DFT results

Crystal  Symmetry  Case  Theory  Nearest-neighbor distance of B at the dislocation core, charge state 0 [Å]  Löwdin charge on B at the dislocation core in charge state 0 [e]  Core-centre distance of the minimum-energy site, charge 0 [Å]  Excess Voronoi volume, in the undecorated dislocation core, of the lowest-energy site for defect charge 0 [%]
AlAs  #216  B_Al at the Al core of the perfect 60° dislocation, Burgers vector 1/2⟨110⟩, line along ⟨110⟩, glide plane (111), core structure: glide set, with a 5/7 ring and a single period, one defect per 16.1 Å of line  r²SCAN  2.03  -0.33  1.1  18.6